Crystal; Symmetry; System; Theory; Remark; Result
triclinic Pb₈S₄SeTe₃; P-1, #2; neutral Pb vacancy (site 3 of 4), 32-atom supercell, referenced to the pure elements; vdW-DF3-opt2; doubtful: it includes the strain energy of another functional's geometry; E_form 2.41 eV
Tl2ReCl6; Fm-3m; (111) surface, 22.5 Å film; HISS; not the ground state; E_vac − E_CBM 3.96 eV
(001) tetragonal Cs₅HBr₄ surface; I4/mmm, #139; 17.6 Å thick film; HISS+SOC; doubtful: it includes the strain energy of another functional's geometry; surface energy σ 0.08 J/m²
Mn2CoPtNi2Al2; P-4m2; -; r2SCAN meta-GGA; -; "near-Fermi-level density of states (DOS, window half-width ≈ 0.4 eV) 0.362 states/eV per atom; spin polarization around the Fermi energy -0.33 %; largest on-site spin moment 3.556 Bohr magnetons"
(0001) hexagonal Ba₃MnN₃ surface; P6₃/m, #176; 10.9 Å thick film; r2SCAN meta-GGA; doubtful; "near-Fermi-level density of states (DOS, window half-width ≈ 0.2 eV) 0.412 states/eV per atom; spin polarization around the Fermi energy 99.30 %"
(110) orthorhombic La₄SbSe₂S surface; Imma, #74; 9.1 Å thick film; HSE06 hybrid DFT; -; work function Φ 2.57 eV
(10-11) rhombohedral Fe₃Ga₂ surface; R-3m, #166; 4.2 Å thick film; r2SCAN meta-GGA; -; "mean nearest-neighbour distance 2.430 Å; z_max − z_min of the slab's atomic positions 3.677 Å; closest atom–atom distance 2.378 Å"
(110) tetragonal WIr₅Al₄ surface; P4/mmm, #123; 4.1 Å thick film; r2SCAN meta-GGA; -; work function Φ 4.98 eV